Simulation summary

Q: What does RPBE//rev-vdW-DF2 give for an adsorbed layer of CH₃O on Si-terminated C54-TiSi₂(111) (1.36 nm² surface supercell) (remark: not checked against measurements; the surface itself rearranges; lies above a mixture of thinner and denser layers in rev-vdW-DF2)?
A: The mean formation energy per adsorbate (4.4 per nm², against CH4(g), H2O(g) and H2(g)) is 0.74 eV.

Q: What does HSE give for a Ge substitutional on B in h-BN in P6₃/mmc, hexagonal?
A: The distance from the Ge atom to its nearest neighbour, N (charge +1) is 1.73 Å, the displacement of the Ge atom from the lattice site (charge +1) is 0.88 Å, the distance from the Ge atom to its nearest neighbour, N (charge 0) is 1.78 Å, the displacement of the Ge atom from the lattice site (charge 0) is 0.71 Å, the distance from the Ge atom to its nearest neighbour, N (charge -1) is 1.87 Å and the displacement of the Ge atom from the lattice site (charge -1) is 0.77 Å.

Task: estimate the r2SCAN+rVV10 on rev-vdW-DF2 geometries result for an ordered monolayer of the alcohol C8H18O (R-OH → RO* + ½ H2, R = octyl) on pristine (110) facet of W (remark: not checked against measurements; a small difference, which magnifies errors).
Answer: reaction energy per added molecule (on going from 3.54 to 4.04 per nm², negative if favourable) -2.2 eV and reaction energy per added molecule (on going from 4.04 to 4.72 per nm², negative if favourable) -2.0 eV

Q: What does r²SCAN give for AlRu in Pm3̄m, cubic (stretched along [100] with all other stress components relaxed to a constant 2 GPa hydrostatic tension, stress and strain in excess of their hydrostatic values)?
A: The transverse strain (along [010], at 1% tensile strain) is -0.3 %, the transverse strain (along [010], at 2.5% tensile strain) is -0.8 %, the transverse strain (along [010], at 5% tensile strain) is -1.5 %, the transverse strain (along [010], at 7.5% tensile strain) is -2.1 %, the transverse strain (along [010], at 10% tensile strain) is -2.8 % and the transverse strain (along [010], at 12.5% tensile strain) is -3.3 %.